formula, symmetry, system, expt., functional, remark, result
MnBi (manganese bismuth), "P6₃/mmc, no. 194", -, "ordered moment 4 μB (low-temperature phase, NiAs type, for Mn, 10 K, neutron diffraction)", DFT-PBE, -, density of states within about 0.2 eV of the Fermi level 0.488 states/eV per atom; mean Fermi velocity 5.440 10⁵ m/s; spin polarisation near the Fermi level 5.80 %; largest spin moment on one atom 3.414 μB
Al4 Cu3 Ni1, "R3, no. 146", -, -, PW91, -, density of states within about 0.2 eV of the Fermi level 0.255 states/eV per atom
Ag1 Al1, "R3̄m, no. 166", -, -, DFT-r2SCAN, -, density of states within about 0.2 eV of the Fermi level 0.311 states/eV per atom; mean Fermi velocity 9.873 10⁵ m/s
PbZn4Se5, I4/mmm, at 3 GPa, -, vdW-DF2, doubtful, density of states within about 0.2 eV of the Fermi level 0.178 states/eV per atom
Cu1 F4 In1, "Cmmm, no. 65", -, -, MS2, doubtful, density of states within about 0.2 eV of the Fermi level 0.249 states/eV per atom; spin polarisation near the Fermi level -78.44 %
MoN, P63/mmc, +1.6% uniaxial strain along [11-20], -, DFT-PBEsol, -, "density of states within about 0.2 eV of the Fermi level 0.387 states/eV per atom; energy relative to the unstrained cell 3.977 meV/atom; uniaxial stress, positive in tension 8.235 GPa"
InAlTe2, R-3m, -, -, DFT-r2SCAN, -, density of states within about 0.2 eV of the Fermi level 0.161 states/eV per atom; mean Fermi velocity 7.272 10⁵ m/s
Cu1 Rh1, "P6̄m2, no. 187", -, -, DFT-r2SCAN, -, density of states within about 0.2 eV of the Fermi level 1.015 states/eV per atom; mean Fermi velocity 3.625 10⁵ m/s; spin polarisation near the Fermi level -40.39 %; largest spin moment on one atom 0.439 μB
NiSi (nickel monosilicide), "Pmmn, no. 59", -, -, DFT-PBEsol, -, density of states within about 0.2 eV of the Fermi level 0.275 states/eV per atom; mean Fermi velocity 5.860 10⁵ m/s
CrMoN2, P-3m1, "+2.4% biaxial strain in the (0001) plane, other dimensions held", -, DFT-PBEsol, doubtful, density of states within about 0.2 eV of the Fermi level 0.733 states/eV per atom; mean Fermi velocity 4.049 10⁵ m/s
LaC₂ (lanthanum dicarbide), "I4/mmm, no. 139", lattice fixed to that of YC₂, -, AM05+SOC, -, density of states within about 0.2 eV of the Fermi level 0.265 states/eV per atom; mean Fermi velocity 8.591 10⁵ m/s
Co1 Fe2 Pt1, "Pmmm, no. 47", -, -, DFT (LDA), -, density of states within about 0.2 eV of the Fermi level 1.247 states/eV per atom; mean Fermi velocity 2.651 10⁵ m/s; spin polarisation near the Fermi level -28.50 %; largest spin moment on one atom 2.502 μB
B2 HfCo, "Pm3̄m, no. 221", -, -, DFT-PBE, not the ground state, density of states within about 0.2 eV of the Fermi level 0.809 states/eV per atom; mean Fermi velocity 3.829 10⁵ m/s; spin polarisation near the Fermi level 7.17 %; largest spin moment on one atom 0.922 μB
Ru1 Ti1, "Pm3̄m, no. 221", P = 3 GPa, -, DFT-PBE, -, density of states within about 0.2 eV of the Fermi level 0.260 states/eV per atom; mean Fermi velocity 7.127 10⁵ m/s
Nb1 O5 W1, "Amm2, no. 38", -, -, vdW-DF-cx, -, density of states within about 0.2 eV of the Fermi level 0.461 states/eV per atom
HfSi (hafnium monosilicide), "Cmmm, no. 65", -, -, revPBE, -, density of states within about 0.2 eV of the Fermi level 0.467 states/eV per atom; mean Fermi velocity 5.015 10⁵ m/s